Computed values

- OsSb4 (space group C2/m): r2SCAN computed energy gap 0.08 eV
- Bi2SiO5 (space group Cmc21): DD-RSH-CAM with spin-orbit coupling computed smallest vertical gap relative to the band gap E_g, both from DD-RSH-CAM 0.00 eV